DFT-HSE06 run on zinc-blende boron nitride, complex formed by an oxygen-on-nitrogen substitution and a nitrogen vacancy, charge +1, spin 1/2, about Cs symmetry, nucleus: B with 2 N at 1.56 Å and 1 B at 1.93 Å, with the most spin (remark: this charge is never the stable one; in a test radical the isotropic part was over 25% off the all-electron value) finished: boron-11 hyperfine tensor eigenvalue closest to zero = -5.49 MHz, ¹¹B principal hyperfine component A2 (intermediate in magnitude) = -6.18 MHz, ¹¹B principal hyperfine component Azz (largest in magnitude) = 81.6 MHz, core contribution to A_iso(¹¹B) = -40.0 MHz